Relaxed structures from a DFT study of these cases:
- a Ge vacancy with added H near the interface of pseudomorphic Si0.5Ge0.5 on Si(001)
- a Ge vacancy near the interface of pseudomorphic Si0.5Ge0.5 on Si(001)

They can include metastable forms and reference structures, such as a clean host or a free molecule. Learned potentials proposed many of the starting structures, and made any amorphous part.

A periodic cell (Ge59HSi180, charge -2, net moment 1 μB), relaxed in r2SCAN:
240
Lattice="12.174 0 0 0 12.174 0 0 0 33.1968" pbc="T T T"
Ge 7.908 0.597 0.707
Si 11.588 1.82 0.693
Si 3.044 3.025 0.746
Si 6.672 4.265 0.688
Ge 10.343 5.47 0.684
Ge 1.833 6.671 0.731
Si 5.465 7.965 0.702
Ge 9.118 9.16 0.716
Ge 0.626 10.313 0.716
Si 4.266 11.573 0.74
Ge 0.025 0.023 2.129
Si 3.653 1.21 2.126
Ge 7.249 2.454 2.127
Ge 10.994 3.629 2.119
Si 2.415 4.819 2.13
Ge 6.072 6.108 2.069
Ge 9.784 7.315 2.146
Si 1.227 8.497 2.139
Si 4.893 9.764 2.11
Si 8.483 10.96 2.138
Si 1.866 0.616 3.53
Si 5.443 1.793 3.535
Ge 9.124 3.043 3.542
Si 0.627 4.26 3.538
Ge 4.229 5.479 3.521
Ge 7.896 6.725 3.542
Si 11.636 7.876 3.532
Ge 3.058 9.148 3.522
Si 6.685 10.361 3.521
Ge 10.317 11.556 3.523
Si 0.025 6.065 4.909
Si 3.648 7.31 4.923
Si 7.281 8.56 4.907
Ge 10.992 9.698 4.916
Si 2.469 11.002 4.917
Si 6.087 12.17 4.911
Ge 9.723 1.21 5.008
Ge 1.225 2.429 4.958
Ge 4.862 3.621 4.962
Ge 8.497 4.875 4.987
Si 7.847 0.622 6.349
Ge 1.847 6.661 6.335
Ge 5.476 7.905 6.314
Ge 9.117 9.083 6.324
Ge 0.65 10.404 6.341
Si 4.277 11.587 6.285
Si 11.576 1.817 6.386
Si 3.036 3.059 6.384
Si 6.683 4.224 6.376
Ge 10.396 5.479 6.369
Ge 3.682 1.208 7.74
Si 7.271 2.425 7.744
Si 10.993 3.622 7.744
Ge 4.853 9.778 7.73
Ge 8.543 10.977 7.723
Si 0.013 0.027 7.778
Si 2.459 4.849 7.775
Ge 6.088 6.055 7.782
Si 9.716 7.287 7.771
Ge 1.19 8.515 7.765
Si 1.847 0.594 9.132
Ge 9.128 3.052 9.111
Si 7.936 6.684 9.148
Si 10.382 11.527 9.124
Si 5.486 1.876 9.168
Ge 0.617 4.255 9.186
Si 4.249 5.439 9.176
Ge 11.52 7.869 9.212
Ge 3.03 9.134 9.203
Ge 6.704 10.378 9.178
Ge 9.75 1.165 10.512
Si 1.309 2.388 10.519
Si 2.411 10.995 10.547
Ge 6.135 0.088 10.605
Si 4.848 3.648 10.577
Ge 8.617 4.925 10.588
Si 12.089 6.033 10.635
Ge 3.628 7.239 10.618
Ge 7.31 8.494 10.578
Si 10.912 9.745 10.555
Ge 11.656 1.745 11.876
Ge 0.585 10.363 11.945
Si 7.981 0.669 12.03
Si 3.031 3.06 11.971
Ge 6.723 4.234 11.955
Si 1.754 6.593 11.97
Si 5.477 7.871 11.978
Si 9.126 9.178 11.972
Ge 4.228 11.617 11.958
Ge 10.452 5.198 12.22
H 11.236 3.068 12.55
Ge 9.68 7.277 13.3
Ge 1.184 8.46 13.338
Ge 4.884 9.729 13.339
Si 8.581 10.999 13.348
Si 3.711 1.293 13.356
Si 7.58 2.532 13.411
Si 2.191 4.766 13.396
Ge 6.003 6.05 13.42
Si 0.016 12.173 13.388
Ge 1.862 0.665 14.748
Ge 5.614 1.888 14.734
Si 9.529 3.251 14.719
Si 0.17 4.138 14.687
Si 4.086 5.41 14.753
Si 7.893 6.665 14.774
Ge 11.483 7.938 14.792
Ge 3.041 9.078 14.776
Ge 6.744 10.394 14.756
Si 10.37 11.598 14.762
Ge 9.751 1.299 16.125
Si 4.861 3.678 16.145
Si 8.554 4.864 16.135
Si 6.105 0.034 16.169
Ge 1.169 2.524 16.162
Ge 12.13 6.028 16.151
Si 3.627 7.235 16.167
Ge 7.308 8.496 16.171
Si 10.939 9.799 16.171
Ge 2.441 10.966 16.181
Si 7.916 0.629 17.529
Si 3.064 3.055 17.532
Si 6.702 4.283 17.491
Si 1.809 6.678 17.536
Si 5.44 7.89 17.536
Si 4.295 11.584 17.546
Si 11.567 1.814 17.589
Si 10.299 5.495 17.579
Si 9.146 9.156 17.555
Si 0.579 10.361 17.556
Si 12.17 -0.001 18.938
Si 3.654 1.229 18.901
Si 7.293 2.457 18.88
Si 10.939 3.657 18.914
Si 2.441 4.869 18.905
Si 6.091 6.084 18.896
Si 9.736 7.329 18.925
Si 1.203 8.517 18.891
Si 4.864 9.735 18.893
Si 8.515 10.978 18.903
Si 1.833 0.613 20.274
Si 5.48 1.838 20.26
Si 9.113 3.051 20.268
Si 0.605 4.262 20.263
Si 4.265 5.484 20.266
Si 7.904 6.712 20.271
Si 11.566 7.918 20.278
Si 3.032 9.138 20.255
Si 6.691 10.347 20.261
Si 10.336 11.569 20.283
Si 6.083 0.005 21.62
Si 9.725 1.226 21.634
Si 1.214 2.44 21.63
Si 4.868 3.658 21.629
Si 8.514 4.88 21.629
Si 0.003 6.088 21.632
Si 3.65 7.313 21.623
Si 7.295 8.529 21.635
Si 10.951 9.742 21.639
Si 2.434 10.959 21.631
Si 7.905 0.607 22.994
Si 11.559 1.833 22.99
Si 3.041 3.049 22.99
Si 6.692 4.268 22.993
Si 10.346 5.481 22.99
Si 1.827 6.703 22.991
Si 5.471 7.92 22.993
Si 9.125 9.13 22.997
Si 0.605 10.356 22.994
Si 4.26 11.57 22.989
Si 12.168 0.007 24.355
Si 3.648 1.222 24.351
Si 7.3 2.438 24.353
Si 10.953 3.657 24.355
Si 2.434 4.875 24.353
Si 6.082 6.092 24.357
Si 9.736 7.304 24.357
Si 1.213 8.527 24.354
Si 4.866 9.745 24.354
Si 8.518 10.958 24.358
Si 1.823 0.617 25.715
Si 5.475 1.828 25.715
Si 9.128 3.043 25.716
Si 0.607 4.269 25.715
Si 4.258 5.48 25.718
Si 7.911 6.695 25.719
Si 11.562 7.918 25.718
Si 3.04 9.136 25.714
Si 6.692 10.347 25.718
Si 10.344 11.568 25.719
Si 6.083 0.001 27.076
Si 9.737 1.219 27.083
Si 1.216 2.444 27.078
Si 4.869 3.652 27.078
Si 8.519 4.867 27.081
Si 12.172 6.092 27.082
Si 3.647 7.308 27.075
Si 7.302 8.521 27.08
Si 10.953 9.743 27.083
Si 2.432 10.963 27.073
Si 7.907 0.609 28.44
Si 11.567 1.83 28.441
Si 3.044 3.048 28.441
Si 6.694 4.256 28.444
Si 10.346 5.478 28.443
Si 1.825 6.702 28.443
Si 5.473 7.908 28.436
Si 9.125 9.133 28.445
Si 0.61 10.355 28.438
Si 4.257 11.568 28.437
Si 0.01 0.006 29.804
Si 3.649 1.219 29.802
Si 7.298 2.428 29.811
Si 10.958 3.652 29.807
Si 2.439 4.876 29.804
Si 6.079 6.082 29.802
Si 9.73 7.303 29.804
Si 1.218 8.533 29.803
Si 4.867 9.736 29.792
Si 8.517 10.962 29.807
Si 1.835 0.608 31.178
Si 5.465 1.827 31.174
Si 9.13 3.037 31.165
Si 0.619 4.256 31.164
Si 4.26 5.48 31.178
Si 7.899 6.695 31.166
Si 11.561 7.919 31.154
Si 3.049 9.135 31.165
Si 6.683 10.349 31.16
Si 10.354 11.574 31.157
Si 9.766 1.221 32.53
Si 1.235 2.437 32.543
Si 4.846 3.647 32.547
Si 8.485 4.854 32.515
Si 0.006 6.091 32.498
Si 3.668 7.319 32.532
Si 7.279 8.523 32.521
Si 10.956 9.746 32.507
Si 2.471 10.959 32.539
Si 6.056 12.164 32.524

A periodic cell (Ge59HSi180, charge -2, net moment 1 μB), relaxed in r2SCAN:
240
Lattice="12.174 0 0 0 12.174 0 0 0 33.1968" pbc="T T T"
Ge 7.911 0.601 0.705
Si 11.592 1.825 0.691
Si 3.047 3.029 0.746
Si 6.676 4.272 0.691
Ge 10.346 5.475 0.685
Ge 1.836 6.675 0.734
Si 5.467 7.97 0.704
Ge 9.12 9.166 0.716
Ge 0.627 10.318 0.713
Si 4.269 11.578 0.741
Ge 0.03 0.029 2.127
Si 3.658 1.215 2.127
Ge 7.255 2.458 2.127
Ge 11 3.634 2.119
Si 2.421 4.823 2.131
Ge 6.079 6.118 2.074
Ge 9.789 7.322 2.148
Si 1.228 8.505 2.137
Si 4.896 9.769 2.112
Si 8.487 10.967 2.138
Si 1.869 0.625 3.53
Si 5.451 1.797 3.535
Ge 9.131 3.049 3.541
Si 0.633 4.266 3.538
Ge 4.237 5.483 3.522
Si 11.64 7.887 3.534
Ge 3.056 9.16 3.521
Si 6.69 10.371 3.521
Ge 10.323 11.568 3.521
Ge 7.904 6.742 3.55
Si 6.093 0.002 4.915
Si 0.032 6.074 4.907
Si 3.646 7.319 4.915
Si 7.294 8.582 4.917
Ge 11 9.713 4.916
Si 2.476 11.017 4.918
Ge 9.732 1.22 5.01
Ge 1.23 2.437 4.961
Ge 4.873 3.623 4.963
Ge 8.503 4.882 4.983
Si 7.857 0.627 6.348
Ge 1.854 6.664 6.335
Ge 5.47 7.928 6.298
Ge 9.13 9.126 6.341
Ge 0.652 10.434 6.34
Si 4.281 11.603 6.292
Si 11.583 1.827 6.393
Si 3.048 3.06 6.383
Si 6.697 4.226 6.377
Ge 10.401 5.488 6.363
Si 7.284 2.423 7.746
Si 10.998 3.638 7.745
Ge 6.067 6.072 7.747
Ge 1.216 8.543 7.741
Ge 4.863 9.794 7.731
Si 0.021 0.046 7.798
Ge 3.677 1.218 7.756
Si 2.469 4.846 7.773
Si 9.722 7.304 7.754
Ge 8.579 11.025 7.765
Ge 9.154 3.013 9.117
Si 7.901 6.736 9.095
Si 1.839 0.623 9.162
Si 5.498 1.877 9.166
Ge 0.643 4.212 9.184
Si 4.258 5.439 9.174
Ge 11.531 7.932 9.169
Ge 3.042 9.15 9.205
Ge 6.717 10.403 9.178
Si 10.406 11.617 9.197
Ge 8.479 4.915 10.464
Si 0.031 6.092 10.528
Si 2.42 11.008 10.55
Ge 6.159 0.104 10.614
Si 1.247 2.365 10.601
Si 4.854 3.642 10.573
Ge 3.642 7.245 10.608
Ge 7.309 8.513 10.575
Si 10.928 9.776 10.559
Ge 9.885 1.273 10.668
Ge 10.32 5.574 11.856
Si 8.017 0.683 12.032
Si 3.04 3.045 11.953
Ge 6.71 4.221 11.975
Si 1.786 6.593 11.985
Si 5.481 7.878 11.975
Si 9.127 9.202 11.963
Ge 0.596 10.381 11.951
Ge 4.245 11.623 11.96
Ge 11.67 2.102 12.218
H 10.635 4.308 12.658
Si 0.02 0.045 13.344
Ge 1.191 8.465 13.33
Ge 4.888 9.729 13.341
Si 3.715 1.289 13.361
Si 7.59 2.522 13.428
Si 2.184 4.732 13.381
Ge 5.982 6.048 13.416
Ge 9.649 7.342 13.363
Si 8.591 11.01 13.359
Si 0.127 3.989 14.587
Ge 1.87 0.607 14.739
Ge 5.616 1.879 14.743
Si 10.41 11.578 14.745
Si 9.499 3.22 14.795
Si 4.069 5.392 14.751
Si 7.862 6.632 14.793
Ge 11.521 7.899 14.806
Ge 3.049 9.057 14.776
Ge 6.75 10.383 14.756
Ge 9.756 1.247 16.142
Ge 1.148 2.46 16.136
Si 4.845 3.665 16.146
Ge 12.119 5.923 16.097
Si 6.103 0.018 16.172
Si 8.517 4.843 16.174
Si 3.616 7.212 16.167
Ge 7.302 8.484 16.177
Si 10.943 9.773 16.165
Ge 2.449 10.934 16.187
Si 7.908 0.611 17.537
Si 3.033 3.044 17.512
Si 6.666 4.271 17.516
Si 1.781 6.639 17.51
Si 5.429 7.874 17.537
Si 4.295 11.567 17.549
Si 11.563 1.788 17.598
Si 10.296 5.474 17.573
Si 9.148 9.137 17.553
Si 0.579 10.336 17.555
Si 3.636 1.217 18.888
Si 7.282 2.441 18.886
Si 10.931 3.639 18.914
Si 2.426 4.853 18.899
Si 6.074 6.076 18.91
Si 9.736 7.309 18.922
Si 1.193 8.484 18.878
Si 4.86 9.719 18.896
Si 8.513 10.958 18.905
Si 12.167 12.147 18.941
Si 3.022 9.115 20.247
Si 1.827 0.596 20.273
Si 5.462 1.825 20.255
Si 9.105 3.036 20.269
Si 0.596 4.247 20.263
Si 4.247 5.471 20.268
Si 7.901 6.697 20.27
Si 11.562 7.902 20.278
Si 6.687 10.33 20.262
Si 10.331 11.552 20.285
Si 9.719 1.211 21.634
Si 1.208 2.425 21.629
Si 4.859 3.646 21.628
Si 8.509 4.866 21.629
Si 12.171 6.073 21.633
Si 3.639 7.3 21.625
Si 7.294 8.514 21.637
Si 10.947 9.727 21.64
Si 2.429 10.94 21.625
Si 6.073 12.165 21.615
Si 7.896 0.597 22.99
Si 11.552 1.821 22.99
Si 3.033 3.037 22.99
Si 6.685 4.257 22.991
Si 10.34 5.47 22.991
Si 1.819 6.692 22.993
Si 5.465 7.908 22.991
Si 9.122 9.118 22.999
Si 0.601 10.344 22.994
Si 4.253 11.555 22.985
Si 3.644 1.21 24.349
Si 7.295 2.428 24.351
Si 10.949 3.647 24.356
Si 2.43 4.865 24.353
Si 6.078 6.082 24.355
Si 9.733 7.294 24.359
Si 1.209 8.518 24.356
Si 4.863 9.734 24.353
Si 8.513 10.949 24.356
Si 12.165 12.171 24.354
Si 1.819 0.609 25.714
Si 5.47 1.82 25.713
Si 9.123 3.036 25.716
Si 0.603 4.261 25.716
Si 4.254 5.473 25.717
Si 7.906 6.687 25.719
Si 11.558 7.911 25.72
Si 3.037 9.129 25.715
Si 6.688 10.34 25.718
Si 10.34 11.562 25.718
Si 9.735 1.214 27.082
Si 1.215 2.437 27.078
Si 4.867 3.646 27.077
Si 8.517 4.861 27.081
Si 12.17 6.087 27.083
Si 3.645 7.301 27.075
Si 7.3 8.515 27.08
Si 10.95 9.738 27.083
Si 2.43 10.958 27.074
Si 6.081 12.169 27.076
Si 7.905 0.606 28.44
Si 11.565 1.827 28.441
Si 3.042 3.045 28.441
Si 6.692 4.252 28.444
Si 10.343 5.475 28.443
Si 1.823 6.699 28.444
Si 5.472 7.905 28.436
Si 9.123 9.13 28.445
Si 0.608 10.353 28.438
Si 4.255 11.565 28.438
Si 0.01 0.005 29.804
Si 3.65 1.218 29.803
Si 7.298 2.427 29.811
Si 10.959 3.651 29.807
Si 2.439 4.874 29.805
Si 6.079 6.08 29.803
Si 9.73 7.301 29.804
Si 1.218 8.531 29.802
Si 4.867 9.734 29.792
Si 8.517 10.96 29.807
Si 1.836 0.609 31.178
Si 5.466 1.829 31.175
Si 9.13 3.038 31.165
Si 0.619 4.256 31.165
Si 4.26 5.481 31.18
Si 7.899 6.696 31.167
Si 11.562 7.919 31.154
Si 3.049 9.135 31.165
Si 6.683 10.35 31.16
Si 10.354 11.575 31.156
Si 9.769 1.224 32.529
Si 1.239 2.439 32.543
Si 4.85 3.651 32.549
Si 8.488 4.856 32.516
Si 0.009 6.093 32.499
Si 3.671 7.321 32.533
Si 7.28 8.525 32.523
Si 10.957 9.749 32.505
Si 2.474 10.961 32.538
Si 6.058 12.166 32.525

A periodic cell (Ge59HSi180, charge -1), relaxed in r2SCAN:
240
Lattice="12.174 0 0 0 12.174 0 0 0 33.1968" pbc="T T T"
Ge 7.905 0.596 0.707
Si 11.587 1.819 0.692
Si 3.042 3.023 0.747
Si 6.67 4.264 0.687
Ge 10.342 5.469 0.683
Ge 1.831 6.67 0.729
Si 5.464 7.963 0.702
Ge 9.117 9.159 0.714
Ge 0.624 10.312 0.715
Si 4.265 11.572 0.739
Ge 0.021 0.022 2.127
Si 3.65 1.206 2.127
Ge 7.245 2.452 2.127
Ge 10.992 3.627 2.118
Si 2.412 4.818 2.128
Ge 6.069 6.107 2.068
Ge 9.781 7.313 2.144
Si 1.224 8.496 2.136
Si 4.89 9.761 2.108
Si 8.48 10.959 2.136
Si 1.861 0.611 3.531
Si 5.439 1.791 3.536
Ge 9.121 3.041 3.539
Si 0.624 4.258 3.536
Ge 4.225 5.478 3.519
Ge 7.893 6.723 3.54
Si 11.633 7.874 3.53
Ge 3.054 9.145 3.519
Si 6.682 10.359 3.518
Ge 10.314 11.556 3.521
Si 0.021 6.063 4.907
Si 3.641 7.308 4.92
Si 7.276 8.557 4.905
Ge 10.988 9.696 4.912
Si 2.463 10.995 4.917
Si 6.084 12.166 4.909
Ge 9.717 1.209 5.006
Ge 1.222 2.426 4.956
Ge 4.855 3.62 4.961
Ge 8.492 4.872 4.983
Si 7.842 0.62 6.347
Ge 1.841 6.657 6.333
Ge 5.468 7.905 6.309
Ge 9.114 9.084 6.319
Ge 0.644 10.394 6.341
Si 4.273 11.581 6.282
Si 11.572 1.813 6.381
Si 3.03 3.056 6.385
Si 6.677 4.223 6.372
Ge 10.39 5.476 6.365
Ge 3.68 1.203 7.735
Si 7.262 2.424 7.741
Si 10.988 3.619 7.738
Ge 4.845 9.774 7.73
Ge 8.538 10.974 7.721
Si 0.01 0.022 7.77
Si 2.449 4.847 7.776
Ge 6.075 6.054 7.773
Si 9.71 7.286 7.763
Ge 1.18 8.504 7.771
Si 1.847 0.582 9.122
Ge 9.122 3.048 9.102
Si 7.919 6.696 9.13
Si 10.382 11.523 9.116
Si 5.479 1.874 9.169
Ge 0.608 4.246 9.188
Si 4.241 5.436 9.176
Ge 11.505 7.856 9.219
Ge 3.022 9.126 9.204
Ge 6.697 10.378 9.175
Ge 9.753 1.164 10.502
Si 1.311 2.374 10.507
Si 2.412 10.991 10.545
Ge 6.137 0.091 10.605
Si 4.836 3.646 10.579
Ge 8.585 4.931 10.555
Si 12.066 6.011 10.648
Ge 3.613 7.229 10.62
Ge 7.298 8.494 10.576
Si 10.908 9.744 10.551
Ge 11.661 1.74 11.867
Ge 6.716 4.235 11.949
Ge 0.584 10.36 11.939
Si 7.993 0.67 12.024
Si 3.018 3.05 11.974
Si 1.729 6.585 11.977
Si 5.463 7.868 11.978
Si 9.117 9.187 11.964
Ge 4.231 11.616 11.957
Ge 10.378 5.204 12.208
H 11.248 3.065 12.539
Ge 9.656 7.287 13.296
Ge 1.175 8.461 13.34
Ge 4.883 9.728 13.339
Si 8.586 11.006 13.349
Si 0.029 -0.001 13.383
Si 3.737 1.297 13.357
Si 7.637 2.554 13.389
Si 2.137 4.746 13.395
Ge 5.976 6.042 13.418
Ge 1.883 0.657 14.746
Ge 5.654 1.905 14.733
Si 9.624 3.303 14.706
Si 0.148 4.108 14.773
Si 4.053 5.397 14.761
Si 7.87 6.677 14.773
Ge 11.471 7.936 14.787
Ge 3.038 9.075 14.774
Ge 6.746 10.4 14.752
Si 10.382 11.601 14.758
Ge 9.782 1.318 16.111
Si 4.869 3.68 16.143
Si 8.583 4.891 16.126
Si 6.119 0.042 16.165
Ge 1.186 2.487 16.193
Ge 12.119 6.043 16.17
Si 3.623 7.234 16.167
Ge 7.304 8.508 16.174
Si 10.941 9.8 16.17
Ge 2.45 10.961 16.184
Si 7.932 0.648 17.518
Si 3.08 3.058 17.542
Si 6.723 4.279 17.477
Si 1.815 6.677 17.545
Si 5.44 7.892 17.535
Si 4.307 11.589 17.542
Si 11.574 1.802 17.611
Si 10.3 5.51 17.603
Si 9.148 9.162 17.555
Si 0.583 10.358 17.557
Si 3.66 1.225 18.905
Si 7.302 2.461 18.88
Si 10.945 3.659 18.922
Si 2.447 4.869 18.912
Si 6.107 6.085 18.885
Si 9.736 7.344 18.94
Si 1.204 8.518 18.896
Si 4.869 9.739 18.893
Si 8.526 10.99 18.896
Si 0.001 12.162 18.953
Si 1.839 0.611 20.279
Si 5.486 1.842 20.26
Si 9.118 3.053 20.273
Si 0.61 4.264 20.27
Si 4.28 5.482 20.261
Si 7.905 6.716 20.276
Si 11.571 7.923 20.288
Si 3.036 9.14 20.254
Si 6.699 10.355 20.254
Si 10.338 11.568 20.291
Si 6.088 0.007 21.619
Si 9.729 1.227 21.638
Si 1.219 2.44 21.633
Si 4.874 3.66 21.632
Si 8.518 4.883 21.632
Si 0.007 6.09 21.637
Si 3.659 7.314 21.617
Si 7.3 8.538 21.636
Si 10.954 9.744 21.648
Si 2.439 10.958 21.636
Si 7.907 0.61 22.996
Si 11.563 1.833 22.993
Si 3.045 3.051 22.992
Si 6.697 4.269 22.997
Si 10.349 5.483 22.993
Si 1.836 6.703 22.989
Si 5.475 7.925 22.993
Si 9.128 9.131 23.002
Si 0.609 10.358 22.999
Si 4.266 11.571 22.99
Si 12.172 0.009 24.359
Si 3.653 1.223 24.351
Si 7.303 2.439 24.356
Si 10.956 3.658 24.357
Si 2.438 4.877 24.355
Si 6.085 6.096 24.355
Si 9.739 7.305 24.36
Si 1.219 8.527 24.354
Si 4.87 9.747 24.357
Si 8.519 10.96 24.36
Si 1.827 0.619 25.715
Si 5.477 1.829 25.716
Si 9.131 3.044 25.718
Si 0.61 4.27 25.716
Si 4.262 5.482 25.718
Si 7.913 6.696 25.721
Si 11.567 7.918 25.719
Si 3.043 9.137 25.716
Si 6.694 10.349 25.721
Si 10.346 11.57 25.721
Si 6.084 0.003 27.078
Si 9.739 1.22 27.085
Si 1.219 2.445 27.078
Si 4.871 3.654 27.079
Si 8.52 4.867 27.083
Si -0.001 6.093 27.083
Si 3.649 7.309 27.076
Si 7.303 8.522 27.082
Si 10.955 9.743 27.083
Si 2.433 10.965 27.075
Si 7.908 0.61 28.442
Si 11.569 1.831 28.442
Si 3.045 3.05 28.442
Si 6.695 4.256 28.446
Si 10.347 5.479 28.444
Si 1.826 6.703 28.444
Si 5.475 7.909 28.437
Si 9.127 9.133 28.445
Si 0.611 10.356 28.438
Si 4.258 11.569 28.438
Si 0.01 0.007 29.805
Si 3.649 1.22 29.802
Si 7.298 2.429 29.812
Si 10.959 3.652 29.807
Si 2.439 4.877 29.805
Si 6.079 6.082 29.803
Si 9.73 7.303 29.805
Si 1.218 8.534 29.802
Si 4.867 9.736 29.792
Si 8.518 10.962 29.807
Si 1.835 0.608 31.178
Si 5.464 1.827 31.174
Si 9.13 3.037 31.165
Si 0.619 4.256 31.164
Si 4.26 5.48 31.178
Si 7.899 6.694 31.166
Si 11.561 7.918 31.153
Si 3.048 9.134 31.165
Si 6.684 10.348 31.159
Si 10.354 11.574 31.157
Si 9.764 1.221 32.53
Si 1.234 2.436 32.543
Si 4.844 3.646 32.548
Si 8.484 4.853 32.515
Si 0.004 6.09 32.497
Si 3.667 7.318 32.531
Si 7.278 8.522 32.521
Si 10.955 9.746 32.507
Si 2.47 10.958 32.538
Si 6.055 12.164 32.524
